optB88-vdW on rev-vdW-DF2 geometries predicts that an ordered monolayer of the phosphonic acid C11H23O3P (R-PO(OH)2 → RPO3H* + H*, R = undec-10-enyl, H* on a surface anion) on bare GaN(10-10) surface (2-molecule cell, 2.43 molecules/nm²) (remark: this kind of calculation missed its lab check; such changes were mostly too negative; protons moved, so the layer isn't quite the equation's product) has a change in work function on coating (the step in the vacuum level, with no band bending) of 0.95 eV. r2SCAN+rVV10 on rev-vdW-DF2 geometries gives an ordered monolayer of the carboxylic acid C9H18O2 (R-COOH → RCOO* + H*, R = octyl, H* on a surface anion) on bare MgO(100) surface (1-molecule cell, 3.79 molecules/nm²) (remark: this kind of calculation missed its lab check; such changes were mostly too negative) a change in work function on coating (the step in the vacuum level, with no band bending) of 0.97 eV. optB88-vdW on rev-vdW-DF2 geometries gives an ordered monolayer of the thiol C7H8S (R-SH → RS* + H*, R = benzyl, H* on a surface anion) on bare rutile TiO2(110) (1-molecule cell, 2.61 molecules/nm²) (remark: this kind of calculation missed its lab check; sensitive to the slab's thickness; such changes were mostly too negative) a change in work function on coating (the step in the vacuum level, with no band bending) of -0.58 eV. optB88-vdW on rev-vdW-DF2 geometries gives an ordered monolayer of the aminosilane C12H29NSi (O-H* + R-SiMe2(NMe2) → O-SiMe2R* + HNMe2, R = octyl) on hydroxylated rutile SnO2(110), with 4.7 terminal OH and 4.7 bridging OH per nm² (1-molecule cell, 2.33 molecules/nm²) (remark: this kind of calculation missed its lab check; sensitive to the slab's thickness; such changes were mostly too negative) a change in work function on coating (the step in the vacuum level, with no band bending) of -0.25 eV. r2SCAN+rVV10 on rev-vdW-DF2 geometries gives an ordered monolayer of the alcohol C4H10O (R-OH → RO* + ½ H2, R = butyl) on bare TiN(100) surface (1-molecule cell, 3.74 molecules/nm²) (remark: this kind of calculation missed its lab check; such changes were mostly too negative) a change in work function on coating of 0.18 eV. optB88-vdW on rev-vdW-DF2 geometries gives an ordered monolayer of the amine C8H19N (R-NH2 → RNH2*, R = octyl) on clean Rh(111) (1-molecule cell, 5.36 molecules/nm²) (remark: this kind of calculation missed its lab check; such changes were mostly too negative; noisy by about 0.05 eV) a change in work function on coating of -3.36 eV. BEEF-vdW on rev-vdW-DF2 geometries predicts that an ordered monolayer of the carboxylic acid C12H24O2 (R-COOH → RCOO* + H*, R = undecyl, H* on a surface anion) on bare α-Al2O3(0001) (2.56 molecules per nm², 1 per cell) (remark: this kind of calculation missed its lab check; such changes were mostly too negative) has a change in work function on coating (the step in the vacuum level, with no band bending) of -0.86 eV. BEEF-vdW on rev-vdW-DF2 geometries gives an ordered monolayer of the amine C6H7N (R-NH2 → RNH2*, R = phenyl) on clean Ir(111) (2-molecule cell, 4.49 molecules/nm²) (remark: this kind of calculation missed its lab check; such changes were mostly too negative; not every molecule is bonded to the surface) a change in work function on coating of -1.96 eV. BEEF-vdW on rev-vdW-DF2 geometries gives an ordered monolayer of the sulfonic acid C4H10O3S (R-SO3H → RSO3* + H*, R = butyl, H* on a surface anion) on bare hexagonal La2O3(0001) (3.74 molecules per nm², 2 per cell) (remark: this kind of calculation missed its lab check; such changes were mostly too negative; includes a rearrangement of the surface) a change in work function on coating (the step in the vacuum level, with no band bending) of -0.60 eV. optB88-vdW on rev-vdW-DF2 geometries gives an ordered monolayer of the sulfonic acid C8H18O3S (R-SO3H → RSO3* + H*, R = octyl, H* on a surface anion) on bare tetragonal SrTiO3(001), SrO-ended (3-molecule cell, 4.95 molecules/nm²) (remark: this kind of calculation missed its lab check; such changes were mostly too negative) a change in work function on coating (the step in the vacuum level, with no band bending) of 1.98 eV. BEEF-vdW on rev-vdW-DF2 geometries gives an ordered monolayer of the aminosilane C12H29NSi (O-H* + R-SiMe2(NMe2) → O-SiMe2R* + HNMe2, R = octyl) on 4H-SiC(0001) with one OH on every top-layer Si atom (1-molecule cell, 2.04 molecules/nm²) (remark: this kind of calculation missed its lab check; on the hexagonally stacked one of this polytype's two terraces; such changes were mostly too negative; the uncoated slab has two close forms, which differ in work function) a change in work function on coating (the step in the vacuum level, with no band bending) of 0.06 eV. optB88-vdW on rev-vdW-DF2 geometries predicts that an ordered monolayer of the carboxylic acid C8H8O2 (R-COOH → RCOO* + ½ H2, R = benzyl) on clean Cu(100) (2-molecule cell, 4.51 molecules/nm²) (remark: this kind of calculation missed its lab check; such changes were mostly too negative; noisy by about 0.05 eV) has a change in work function on coating of -0.61 eV. optB88-vdW on rev-vdW-DF2 geometries predicts that an ordered monolayer of the phosphonic acid C11H26NO3P (R-PO(OH)2 → RPO3H* + H*, R = 11-aminoundecyl, H* on a surface anion) on (001) face of bare monoclinic HfO2 (2-molecule cell, 2.53 molecules/nm²) (remark: this kind of calculation missed its lab check; such changes were mostly too negative; the surface may rebuild to a lower form; protons moved, so the layer isn't quite the equation's product; includes a rearrangement of the surface) has a change in work function on coating (the step in the vacuum level, with no band bending) of -1.89 eV. r2SCAN+rVV10 on rev-vdW-DF2 geometries predicts that an ordered monolayer of the thiol C12H26S (R-SH → RS* + ½ H2, R = dodecyl) on clean Co(0001) (1-molecule cell, 3.81 molecules/nm²) (remark: this kind of calculation missed its lab check; such changes were mostly too negative) has a change in work function on coating of -1.88 eV. BEEF-vdW on rev-vdW-DF2 geometries predicts that an ordered monolayer of the sulfonic acid C12H26O3S (R-SO3H → RSO3* + H*, R = dodecyl, H* on a surface anion) on bare rutile GeO2(110) (2.8 molecules per nm², 1 per cell) (remark: this kind of calculation missed its lab check; sensitive to the slab's thickness; such changes were mostly too negative) has a change in work function on coating (the step in the vacuum level, with no band bending) of -2.08 eV. rev-vdW-DF2 gives an ordered monolayer of the amine C18H39N (R-NH2 → RNH2*, R = octadecyl) on bare WC(0001), ending in W (2-molecule cell, 3.9 molecules/nm²) (remark: this kind of calculation missed its lab check; such changes were mostly too negative) a change in work function on coating of -2.54 eV. rev-vdW-DF2 predicts that an ordered monolayer of the thiol C11H24OS (R-SH → RS* + H*, R = 11-hydroxyundecyl, H* on a surface anion) on bare AlN(10-10) surface (2-molecule cell, 4.32 molecules/nm²) (remark: this kind of calculation missed its lab check; such changes were mostly too negative) has a change in work function on coating (the step in the vacuum level, with no band bending) of -0.38 eV. optB88-vdW on rev-vdW-DF2 geometries predicts that an ordered monolayer of the phosphonic acid C6H2F5O3P (R-PO(OH)2 → RPO3H* + ½ H2, R = pentafluorophenyl) on bare NiAl(110) surface (1-molecule cell, 2.89 molecules/nm²) (remark: this kind of calculation missed its lab check; such changes were mostly too negative; noisy by about 0.05 eV) has a change in work function on coating of -0.38 eV. rev-vdW-DF2 predicts that an ordered monolayer of the alkyne C20H38 (Si-H* + R-C≡CH → Si-CH=CHR*, R = octadecyl) on H–Si(110) (one H on each surface Si) (2-molecule cell, 3.19 molecules/nm²) (remark: this kind of calculation missed its lab check; such changes were mostly too negative) has a change in work function on coating (the step in the vacuum level, with no band bending) of -0.75 eV. optB88-vdW on rev-vdW-DF2 geometries predicts that an ordered monolayer of the carboxylic acid C12H24O2 (R-COOH → RCOO* + ½ H2, R = undecyl) on clean Au(111) (2-molecule cell, 3.92 molecules/nm²) (remark: this kind of calculation missed its lab check; such changes were mostly too negative; noisy by about 0.05 eV; without the herringbone reconstruction) has a change in work function on coating of -0.60 eV. optB88-vdW on rev-vdW-DF2 geometries gives an ordered monolayer of the amine C4H11N (R-NH2 → RNH2*, R = butyl) on (001) face of bare monoclinic ZrO2 (2-molecule cell, 2.48 molecules/nm²) (remark: this kind of calculation missed its lab check; such changes were mostly too negative; the surface may rebuild to a lower form; includes a rearrangement of the surface) a change in work function on coating (the step in the vacuum level, with no band bending) of -1.52 eV. rev-vdW-DF2 predicts that an ordered monolayer of the sulfonic acid C18H38O3S (R-SO3H → RSO3* + H*, R = octadecyl, H* on a surface anion) on bare β-Ga2O3(010) (3-molecule cell, 4.37 molecules/nm²) (remark: this kind of calculation missed its lab check; such changes were mostly too negative) has a change in work function on coating (the step in the vacuum level, with no band bending) of -1.21 eV. optB88-vdW on rev-vdW-DF2 geometries gives an ordered monolayer of the thiol C6H6S (R-SH → RS* + ½ H2, R = phenyl) on clean Pd(111) (2-molecule cell, 5.09 molecules/nm²) (remark: this kind of calculation missed its lab check; r2SCAN+rVV10's magnetism here may be an artefact; such changes were mostly too negative; noisy by about 0.05 eV) a change in work function on coating of -2.20 eV. r2SCAN+rVV10 on rev-vdW-DF2 geometries gives an ordered monolayer of the phosphonic acid C7H9O3P (R-PO(OH)2 → RPO3H* + ½ H2, R = benzyl) on clean Mo(110) (1-molecule cell, 3.58 molecules/nm²) (remark: this kind of calculation missed its lab check; such changes were mostly too negative) a change in work function on coating of -2.28 eV. BEEF-vdW on rev-vdW-DF2 geometries predicts that an ordered monolayer of the phosphonic acid C6H7O3P (R-PO(OH)2 → RPO3H* + ½ H2, R = phenyl) on clean Ag(111) (2-molecule cell, 4.63 molecules/nm²) (remark: this kind of calculation missed its lab check; such changes were mostly too negative) has a change in work function on coating of -0.59 eV. r2SCAN+rVV10 on rev-vdW-DF2 geometries gives an ordered monolayer of the alkene C8H3F5 (Ge-H* + R-CH=CH2 → Ge-CH2CH2R*, R = pentafluorophenyl) on Ge(100)-(2×1), with one H on each dimer atom (3.13 molecules per nm², 2 per cell) (remark: this kind of calculation missed its lab check; such changes were mostly too negative) a change in work function on coating (the step in the vacuum level, with no band bending) of 0.59 eV. rev-vdW-DF2 predicts that an ordered monolayer of the phosphonic acid C6H7O3P (R-PO(OH)2 → RPO3H* + H*, R = phenyl, H* on a surface anion) on bare RuO2(110) surface (1-molecule cell, 2.55 molecules/nm²) (remark: this kind of calculation missed its lab check; r2SCAN+rVV10's magnetism here may be an artefact; such changes were mostly too negative; without spin, though the layer may be magnetic) has a change in work function on coating of -1.08 eV. optB88-vdW on rev-vdW-DF2 geometries gives an ordered monolayer of the phosphonic acid C11H25O4P (R-PO(OH)2 → RPO3H* + ½ H2, R = 11-hydroxyundecyl) on clean Ni(111) (1-molecule cell, 3.85 molecules/nm²) (remark: this kind of calculation missed its lab check; such changes were mostly too negative; noisy by about 0.05 eV) a change in work function on coating of -1.62 eV. r2SCAN+rVV10 on rev-vdW-DF2 geometries gives an ordered monolayer of the carboxylic acid C5H10O2 (R-COOH → RCOO* + ½ H2, R = butyl) on bare Pt(111) (4.28 molecules per nm², 2 per cell) (remark: this kind of calculation missed its lab check; such changes were mostly too negative) a change in work function on coating of -1.92 eV. BEEF-vdW on rev-vdW-DF2 geometries gives an ordered monolayer of the phosphonic acid C8H19O3P (R-PO(OH)2 → RPO3H* + ½ H2, R = octyl) on bare Nb(110) (5.21 molecules per nm², 2 per cell) (remark: this kind of calculation missed its lab check; such changes were mostly too negative) a change in work function on coating of -2.41 eV. r2SCAN+rVV10 on rev-vdW-DF2 geometries gives an ordered monolayer of the alcohol C10H5F17O (R-OH → RO* + H*, R = 1H,1H,2H,2H-perfluorodecyl, H* on a surface anion) on bare wurtzite ZnO(10-10) (2.98 molecules per nm², 1 per cell) (remark: this kind of calculation missed its lab check; such changes were mostly too negative; protons moved, so the layer isn't quite the equation's product) a change in work function on coating (the step in the vacuum level, with no band bending) of 0.14 eV. optB88-vdW on rev-vdW-DF2 geometries gives an ordered monolayer of the carboxylic acid C19H38O2 (R-COOH → RCOO* + ½ H2, R = octadecyl) on clean Ru(0001) (1-molecule cell, 3.97 molecules/nm²) (remark: this kind of calculation missed its lab check; such changes were mostly too negative; noisy by about 0.05 eV) a change in work function on coating of -1.65 eV.